First-principles data

Pd3Y4Si (No. 25) by r2SCAN → L* 77, CIELAB a* -2, CIELAB yellow-blue coordinate b* 8, chroma in the CIE L*a*b* colour space 8
Y6Al2N (Fm-3m) by r2SCAN → L* 78, CIELAB a* 6, CIELAB yellow-blue coordinate b* 1, chroma in the CIE L*a*b* colour space 6
ZnAuMg (No. 189) by r2SCAN → L* 93, CIELAB a* 0.00, CIELAB yellow-blue coordinate b* 0.00, chroma in the CIE L*a*b* colour space 0.00
AmCuSe2 (No. 156) by r2SCAN → L* 51, CIELAB a* 4, CIELAB yellow-blue coordinate b* -6, chroma in the CIE L*a*b* colour space 7
BaGa2Sb2 (R-3m) by r2SCAN+rVV10 → L* 73, CIELAB a* 1, CIELAB yellow-blue coordinate b* -1, chroma in the CIE L*a*b* colour space 1
RhMgBa2 (No. 160) by r2SCAN+rVV10 → L* 75, CIELAB a* -3, CIELAB yellow-blue coordinate b* -1, chroma in the CIE L*a*b* colour space 3
Po (Pm-3m) by r2SCAN+rVV10 → L* 99, CIELAB a* 0.00, CIELAB yellow-blue coordinate b* 0.00, chroma in the CIE L*a*b* colour space 0.00
MoPdPt (Pnma) by r2SCAN → L* 82, CIELAB a* 1, CIELAB yellow-blue coordinate b* -3, chroma in the CIE L*a*b* colour space 3
Ru4YLaP4 (No. 123) by r2SCAN → L* 72, CIELAB a* -1, CIELAB yellow-blue coordinate b* 0.00, chroma in the CIE L*a*b* colour space 1
RhNiCrMo (No. 47) by r2SCAN → L* 85, CIELAB a* 0.00, CIELAB yellow-blue coordinate b* -1, chroma in the CIE L*a*b* colour space 1
HfSe (No. 187) by r2SCAN → L* 74, CIELAB a* 2, CIELAB yellow-blue coordinate b* 3, chroma in the CIE L*a*b* colour space 4
La2Ni5B4 (C2/m) by r2SCAN → L* 75, CIELAB a* 2, CIELAB yellow-blue coordinate b* 1, chroma in the CIE L*a*b* colour space 2